Computed values

Calculations on a surface Mo atom (bonded to H and 10 Mo; level with the adsorbate-free surface's top heavy atom; one of 6 alike) beside reacted PH3 (split into P (on Mo) and 3 × H (on Mo)) on bare Mo(110) slab (at a coverage of 0.89/nm²) with RPBE ΔSCF on r2SCAN+rVV10 geometries (remark: its lab check passed, but had no case like this; other products may be lower) yield a BE(Mo 3d5/2) relative to the Fermi edge with single-line experimental calibration of 227.72 eV and a Mo 3d5/2 binding energy shift relative to the substrate peak of -0.18 eV.